First-principles data

Compound, Symmetry, System, Theory, Remark, Result
ordered Mg0.5Hg0.5Se, Cm, -, r2SCAN+rVV10, -, rms vibrational amplitude of magnesium along a single axis at T = 298 K 0.128 angstrom; rms vibrational amplitude of mercury along a single axis at T = 298 K 0.159 angstrom; rms vibrational amplitude of selenium along a single axis at T = 298 K 0.116 angstrom
Sr2RhIrAl4, Amm2, -, DFT (r2SCAN), -, iridium electric field gradient (Vzz) 21.9 ×10²¹ V/m²; asymmetry parameter of the electric field gradient at Ir 0.09; magnitude of CQ(Ir) 433 MHz; highest pure quadrupole resonance frequency of iridium 217 MHz
Ba6IrPdAg2, R3, -, DFT (r2SCAN), -, iridium electric field gradient (Vzz) -1.04 ×10²¹ V/m²; asymmetry parameter of the electric field gradient at Ir 0.00; magnitude of CQ(Ir) 20.6 MHz; highest pure quadrupole resonance frequency of iridium 10.3 MHz
Ba4AuTe3, Pmmm, -, r2SCAN+rVV10, -, gold electric field gradient (Vzz) 12.2 ×10²¹ V/m²; asymmetry parameter of the electric field gradient at Au 0.08; magnitude of CQ(Au) 161 MHz; highest pure quadrupole resonance frequency of gold 80.8 MHz
BaSrPdO3, C2/m, -, HSE06+SOC, -, Seebeck coefficient at zero doping and T = 900 K -779 μV K⁻¹
La3Ni2O6, I4/mmm, -, r2SCAN+U, -, pressure coefficient of the band gap dE_g/dP -11.1 meV/GPa; calculated dE_g/d ln V 1.54 eV; calculated hydrostatic deformation potential of the lowest direct gap (dE/d ln V) 1.43 eV; slope of ln(magnetic moment) vs. ln(volume) 0.19; inverse volume compressibility 138 GPa
V3Cr2Al, P4/mmm, -, r2SCAN+SOC, -, μ_orb of Cr (spins ∥ c) -0.006 μB; orbital moment of Cr for a-axis magnetisation -0.005 μB
arsenopyrite-type OsAsS, -, 189Os Mössbauer spectrum, DFT (r2SCAN), -, Mössbauer quadrupole coupling of osmium -11.85 mm/s; osmium electric field gradient (Vzz) -16.6 ×10²¹ V/m²; asymmetry parameter of the electric field gradient at Os 0.08
Gd2CoGe2, C2/m, -, DFT (r2SCAN), -, DOS at the Fermi level 0.54 per eV per atom
bismuthyl nitrate, Pcca, "chlorine replacing oxygen (Cl(O)), on the 4c site with fractional coordinates (0, 0.51, 0.25)", r2SCAN+rVV10 with HSE06 band edges, -, zero-phonon line for electron capture in charge state 0 2.10 eV
orthorhombic zinc tantalate, -, "oxygen self-interstitial (O(i)), under the most favorable growth conditions for the defect", r2SCAN with HSE06 band edges, further charges may be stable, "defect formation energy ΔHD,q (q = +3, EF = EV) -0.41 eV; defect formation energy ΔHD,q (q = +2, EF = EV) 0.57 eV"
Rb2MgCrF6, I4/mmm, -, r2SCAN+U shifted to the HSE06 gap, -, refractive index for 589 nm light polarised normal to the c axis 1.48; refractive index n in the crystallographic c direction at λ = 589 nm 1.47
MnFe3, P-6m2, -, DFT (r2SCAN), -, ħω of the lowest plasmon 6.65 eV
BaAu2Ga3, P6/mmm, 197Au Mössbauer spectrum, DFT (r2SCAN), -, ΔEQ(Au) -1.81 mm/s; gold electric field gradient (Vzz) -17.0 ×10²¹ V/m²; asymmetry parameter of the electric field gradient at Au 0.00
Cu2NpIrO8, Cmmm, -, r2SCAN+U, -, iridium electric field gradient (Vzz) -10.6 ×10²¹ V/m²; asymmetry parameter of the electric field gradient at Ir 0.77
tetragonal lanthanum niobate, -, vanadium replacing niobium, r2SCAN with HSE06 band edges, further charges may be stable, (0/2+) defect level above the top of the valence band 0.66 eV; (0/2+) defect level below the bottom of the conduction band 5.11 eV; (−/0) defect level above the top of the valence band 4.29 eV; (−/0) defect level below the bottom of the conduction band 1.48 eV; (2−/−) defect level above the top of the valence band 4.64 eV; (2−/−) defect level below the bottom of the conduction band 1.14 eV
La2FeCuN, P4/mmm, -, r2SCAN+SOC, -, MCA constant -0.18 MJ/m³; E_MAE -0.12 meV per magnetic atom
"tetragonal MgSiAs2(001) on top of cubic Ge(100), fit 2", -, -, r2SCAN+rVV10, this method missed its lab check, conduction band offset ΔEc (positive if lower in Ge) 0.12 eV
CaYB, Cmcm, -, DFT (r2SCAN), -, average partial charge on calcium by Bader partitioning 0.74 e; average partial charge on yttrium by Bader partitioning 0.52 e
Sr3Mg2Cu2As4, P-3m1, iron replacing magnesium (Fe(Mg)), hybrid DFT (HSE06), -, (−/0) defect level above the top of the valence band 0.70 eV; (−/0) defect level below the bottom of the conduction band 0.29 eV
LiNbO3-type zinc metastannate, -, "neutral missing tin atom (V(Sn)), Sn-rich conditions", DFT (r2SCAN), -, defect formation energy (no ionic relaxation) 12.80 eV; change in net magnetisation 2 μB
Zr4Co3Ir, Pmmm, -, r2SCAN+SOC, -, orbital moment of Ir for a-axis magnetisation 0.027 μB; m_orb(Ir) for M ∥ b 0.028 μB
Ge2SiO6, C2/c, "Sb on Ge's site, in the growth that favours it most", r2SCAN with HSE06 band edges, -, formation energy (EF = Eg/2) 1.55 eV
double perovskite lanthanum magnesium titanate, -, -, DFT (r2SCAN), -, conduction-band polaron mass 8.4 m0